GGA-PBEsol predicts that tetragonal SiAs [I4mm] has a bulk resistivity × MFP, basal plane of 7.933 10⁻¹⁶ Ω m² and a ρ$_{0λ}$ along c of 55.08 10⁻¹⁶ Ω m².
r²SCAN gives ScIrZn2 [I4/mmm] a bulk resistivity × MFP, basal plane of 11.04 10⁻¹⁶ Ω m² and a ρ$_{0λ}$ along c of 17.64 10⁻¹⁶ Ω m².
MGGAC gives face-centered cubic Pt (+2.25% biaxial strain in the (111) plane, other dimensions held) a bulk resistivity × MFP, basal plane of 4.452 10⁻¹⁶ Ω m² and a ρ$_{0λ}$ along c of 3.568 10⁻¹⁶ Ω m².
LDA predicts that PdRh2 [I4/mmm] has a bulk resistivity × MFP, basal plane of 3.594 10⁻¹⁶ Ω m² and a ρ$_{0λ}$ along c of 4.575 10⁻¹⁶ Ω m².
GGA-PBEsol predicts that tetragonal WMoPt$_2$ [P4/mmm] (on the lattice of WMoRh2) has a bulk resistivity × MFP, basal plane of 6.524 10⁻¹⁶ Ω m².
r²SCAN predicts that ZrVAl2 [P4/mmm] (on the lattice of TiVAl2) has a bulk resistivity × MFP, basal plane of 11.11 10⁻¹⁶ Ω m² and a ρ$_{0λ}$ along c of 10.13 10⁻¹⁶ Ω m².
GGA-PBEsol gives tetragonal Y$_2$HfC$_3$ [I4/mmm] a bulk resistivity × MFP, basal plane of 7.887 10⁻¹⁶ Ω m², a ρ$_{0λ}$ along c of 9.172 10⁻¹⁶ Ω m², a Poisson's ratio (Hill) of 0.258, an isotropic aggregate V$_P$ of 6.096 km s⁻¹, a polycrystalline transverse sound velocity of 3.482 km s⁻¹ and a θ$_D$ from the mean sound velocity of 472.5 K.
r²SCAN predicts that Ta2WMo [P4mm] has a bulk resistivity × MFP, basal plane of 7.080 10⁻¹⁶ Ω m² and a ρ$_{0λ}$ along c of 8.330 10⁻¹⁶ Ω m².
r²SCAN predicts that rhombohedral Hf$_2$GaN [R$\bar{3}$m] has a bulk resistivity × MFP, basal plane of 15.06 10⁻¹⁶ Ω m² and a ρ$_{0λ}$ along c of 15.87 10⁻¹⁶ Ω m².
r²SCAN predicts that hexagonal PtAg [P6$_3$/mmc] has a bulk resistivity × MFP, basal plane of 7.339 10⁻¹⁶ Ω m² and a ρ$_{0λ}$ along c of 15.26 10⁻¹⁶ Ω m².
GGA-PBEsol gives Y3RuZn2 [P4/mmm] a bulk resistivity × MFP, basal plane of 10.15 10⁻¹⁶ Ω m², a ρ$_{0λ}$ along c of 15.11 10⁻¹⁶ Ω m², a Poisson's ratio (Hill) of 0.293, an isotropic aggregate V$_P$ of 4.478 km s⁻¹, a polycrystalline transverse sound velocity of 2.424 km s⁻¹ and a θ$_D$ from the mean sound velocity of 292.4 K.
GGA-PBEsol predicts that tetragonal AgCuAl$_2$ [I$\bar{4}$m2] has a bulk resistivity × MFP, basal plane of 7.641 10⁻¹⁶ Ω m² and a ρ$_{0λ}$ along c of 9.103 10⁻¹⁶ Ω m².
GGA-PBEsol predicts that tetragonal Ir$_2$InSn [P4/mmm] has a bulk resistivity × MFP, basal plane of 17.35 10⁻¹⁶ Ω m², a ρ$_{0λ}$ along c of 7.585 10⁻¹⁶ Ω m², a Poisson's ratio (Hill) of 0.367, an isotropic aggregate V$_P$ of 4.245 km s⁻¹, a polycrystalline transverse sound velocity of 1.946 km s⁻¹ and a θ$_D$ from the mean sound velocity of 255.2 K.
r²SCAN predicts that LaScSe2 [R-3m] (on the lattice of YScSe2) has a bulk resistivity × MFP, basal plane of 12.93 10⁻¹⁶ Ω m² and a ρ$_{0λ}$ along c of 10.31 10⁻¹⁶ Ω m².
r²SCAN predicts that BaSrAuGa [R3m] has a bulk resistivity × MFP, basal plane of 38.06 10⁻¹⁶ Ω m².
GGA-PBEsol predicts that tetragonal TiHfSb [I4mm] (on the lattice of TiNbSb) has a bulk resistivity × MFP, basal plane of 17.13 10⁻¹⁶ Ω m² and a ρ$_{0λ}$ along c of 8.433 10⁻¹⁶ Ω m².
r²SCAN+SOC predicts that body-centered tetragonal In has a bulk resistivity × MFP, basal plane of 7.889 10⁻¹⁶ Ω m² and a ρ$_{0λ}$ along c of 6.997 10⁻¹⁶ Ω m².
r²SCAN predicts that rhombohedral LaSc$_2$N [R$\bar{3}$m] (on the lattice of YSc2N) has a bulk resistivity × MFP, basal plane of 8.979 10⁻¹⁶ Ω m² and a ρ$_{0λ}$ along c of 14.66 10⁻¹⁶ Ω m².
r²SCAN gives tetragonal ScNi$_2$Al [P4/mmm] a bulk resistivity × MFP, basal plane of 9.123 10⁻¹⁶ Ω m² and a ρ$_{0λ}$ along c of 7.065 10⁻¹⁶ Ω m².
GGA-PBEsol predicts that trigonal BaSi$_2$ (-0.75% biaxial strain in the (0001) plane) has a bulk resistivity × MFP, basal plane of 19.45 10⁻¹⁶ Ω m², a ρ$_{0λ}$ along c of 25.57 10⁻¹⁶ Ω m², a strain energy of 1.171 meV/atom and a direction-averaged in-plane stress σ$_{ip}$ (positive for tension) of -1.047 GPa.
GGA-PBEsol predicts that tetragonal BaMgGa [P4/nmm] has a bulk resistivity × MFP, basal plane of 14.29 10⁻¹⁶ Ω m², a ρ$_{0λ}$ along c of 82.17 10⁻¹⁶ Ω m², a Poisson's ratio (Hill) of 0.256, an isotropic aggregate V$_P$ of 3.277 km s⁻¹, a polycrystalline transverse sound velocity of 1.876 km s⁻¹ and a θ$_D$ from the mean sound velocity of 201.1 K.
r²SCAN predicts that tetragonal AgSb$_3$ [P4/mmm] has a bulk resistivity × MFP, basal plane of 8.232 10⁻¹⁶ Ω m² and a ρ$_{0λ}$ along c of 18.45 10⁻¹⁶ Ω m².
LDA predicts that tetragonal GeP [I4mm] has a bulk resistivity × MFP, basal plane of 7.758 10⁻¹⁶ Ω m² and a ρ$_{0λ}$ along c of 57.20 10⁻¹⁶ Ω m².
GGA-PBEsol predicts that CaScSb [P4/nmm] has a bulk resistivity × MFP, basal plane of 21.60 10⁻¹⁶ Ω m², a ρ$_{0λ}$ along c of 29.07 10⁻¹⁶ Ω m², a Poisson's ratio (Hill) of 0.244, an isotropic aggregate V$_P$ of 4.677 km s⁻¹, a polycrystalline transverse sound velocity of 2.721 km s⁻¹ and a θ$_D$ from the mean sound velocity of 302.1 K.